Computed values

crystal; symmetry; theory; result
triclinic InPuSn2Cl8; No. 2; r2SCAN+rVV10; "nearest neighbours (Sn–Cl) 2.53 Å; nearest neighbours (Pu–Cl) 2.72 Å; nearest neighbours (In–Cl) 3.09 Å"
Rh2Zr2O7; Fd-3m; DFT (r2SCAN); "nearest neighbours (Rh–O) 2.04 Å; nearest neighbours (Zr–O) 2.14 Å"
rhombohedral ZnIn2Ga; No. 160; DFT (r2SCAN); "nearest neighbours (Zn–Ga) 2.56 Å; nearest neighbours (Zn–In) 2.88 Å; nearest neighbours (In–Ga) 2.94 Å"
tetragonal Sc3MnPd12; No. 123; DFT (r2SCAN); "nearest neighbours (Mn–Pd) 2.76 Å; nearest neighbours (Pd–Pd) 2.76 Å; nearest neighbours (Sc–Pd) 2.80 Å"
tetragonal Sc2CoNi3Si4; No. 115; DFT (r2SCAN); "nearest neighbours (Ni–Si) 2.23 Å; nearest neighbours (Co–Si) 2.27 Å; nearest neighbours (Sc–Si) 2.89 Å"
NiCoCl4; P2/m; r2SCAN+U+rVV10; "nearest neighbours (Ni–Cl) 2.40 Å; nearest neighbours (Co–Cl) 2.44 Å"
triclinic Ce(NH3)3Cl3; No. 2; r2SCAN+rVV10; "nearest neighbours (N–H) 1.02 Å; nearest neighbours (H–Cl) 2.39 Å; nearest neighbours (Ce–N) 2.58 Å"
trigonal HgTiVI6; No. 149; r2SCAN+U+rVV10; "nearest neighbours (Ti–I) 2.77 Å; nearest neighbours (V–I) 2.83 Å; nearest neighbours (Hg–I) 3.53 Å"
Cu2TiAl; Fm-3m; DFT (r2SCAN); "nearest neighbours (Cu–Al) 2.59 Å; nearest neighbours (Cu–Ti) 2.59 Å"
hexagonal W2Mn3Fe; No. 194; DFT (r2SCAN); "nearest neighbours (Mn–Mn) 2.35 Å; nearest neighbours (Mn–Fe) 2.41 Å; nearest neighbours (W–Mn) 2.80 Å"
triclinic C24H32CoN10O10; No. 2; r2SCAN+rVV10; nearest neighbours (Co–N) 2.10 Å
orthorhombic CuAg14Zn; No. 38; DFT (r2SCAN); "nearest neighbours (Cu–Ag) 2.78 Å; nearest neighbours (Ag–Zn) 2.79 Å; nearest neighbours (Ag–Ag) 2.84 Å"
monoclinic Ba5Ag2P; No. 15; DFT (r2SCAN); "nearest neighbours (Ba–P) 3.15 Å; nearest neighbours (Ba–Ag) 3.33 Å"
monoclinic CaV3O(PO4)3; No. 4; r2SCAN+U; "nearest neighbours (P–O) 1.52 Å; nearest neighbours (V–O) 1.87 Å; nearest neighbours (Ca–O) 2.42 Å"
triclinic H3S2; No. 1; r2SCAN+rVV10; nearest neighbours (H–S) 1.35 Å
orthorhombic Rh5Ir6Cu; No. 71; DFT (r2SCAN); "nearest neighbours (Rh–Rh) 2.67 Å; nearest neighbours (Rh–Ir) 2.68 Å; nearest neighbours (Ir–Cu) 2.69 Å"